First-principles data

Ag(001) on TaN-ended Ta2N(10−11) (ε-Fe2N structure) by r2SCAN+rVV10 → work of separation 1.94 J/m², work of adhesion (at most twice the metal's surface energy) 1.94 J/m², contact angle 60.1 degrees, spacing 2.11 Å
Mg(OH)2 on Mo0.25W0.75Se2 by r2SCAN+rVV10 with HSE06 band edges (remark: this method failed a lab check: barrier for holes) → hole barrier from the lower sheet into the upper 0.287 eV
B2 YAg(100)/orthorhombic TiGe₂(010) junction, coincidence cell 4 by r2SCAN+rVV10 → work of separation 2.59 J/m², shortest distance across 2.77 Å, contact potential -1.36 eV
orthorhombic SiSe₂(010)/cubic ZnSe(110) junction by r2SCAN+rVV10 → work of separation 0.151 J/m², shortest distance across 3.52 Å, interface dipole -0.135 eV
AlAs0.8125P0.1875/Al0.9375Ga0.0625As on GaAs(001) by HSE06+SOC → electron barrier from the first layer into the second 0.126 eV, hole barrier from the first layer into the second -0.117 eV, theoretical first layer's gap 1.96 eV, theoretical second layer's gap 1.97 eV
Cd(0001) bonded to Si-terminated La₂SiO₅(010) by r2SCAN+rVV10 (remark: this method failed a lab check: a work of adhesion's change between two substrates) → work of separation 0.520 J/m², work of adhesion (at most twice the metal's surface energy) 0.519 J/m², contact angle 82.6 degrees
C14 Ti₂Ni₃Si, compare: mixture by GGA-PBEsol → volume in PBEsol 12.21 Å³ per atom, formation energy in PBEsol -0.671 eV per atom, largest moment on an atom in PBEsol 0.00 μB
tetragonal Nb₄O₅(201)/CaFe2O4-type SrY₂O₄(100) by r2SCAN+rVV10 with HSE06 band edges (remark: this method failed a lab check: a barrier's change between two metals on one substrate) → electron barrier 2.07 eV, hole barrier 3.23 eV
Fm-3m TaC(100) on Pnnm CrB4(100) by r2SCAN+rVV10 → work of separation 3.37 J/m², shortest distance across 1.96 Å, contact potential -0.129 eV
fcc Al(111)/bcc Cr(111) junction, coincidence cell 4 by r2SCAN+rVV10 → work of separation 3.62 J/m², shortest distance across 2.50 Å, contact potential 0.312 eV
Ag(001) bonded to Zr-terminated CaZrO₃(010) by r2SCAN+rVV10 → spacing 2.21 Å
cubic ZnS(110)/cubic SrTiO₃(110) junction, coincidence cell 4 by r2SCAN+rVV10 → work of separation 0.546 J/m², shortest distance across 2.00 Å, interface dipole 1.11 eV
bilayer with MgI₂ on top of BiITe by HSE06 with r2SCAN's spin-orbit shift → theoretical lower sheet's gap 1.17 eV, theoretical upper sheet's gap 4.25 eV
B2 HoMg(110)/orthorhombic AlGaN₂(100) [wurtzite (11-20)], coincidence cell 2 by r2SCAN+rVV10 with HSE06 band edges (remark: this method failed a lab check: a barrier's change between two metals on one substrate; 4f levels left out) → electron barrier 1.83 eV, hole barrier 2.56 eV
Fd-3m SrPd2(111) on R-3m Bi2Te2Se(0001) by r2SCAN+rVV10 (remark: this method failed a lab check: work of separation) → work of separation 1.17 J/m²
hexagonal Dy(0001)/rhombohedral RbErS₂(101̄4) junction by r2SCAN+rVV10 (remark: this method failed a lab check: work of separation) → work of separation 0.942 J/m²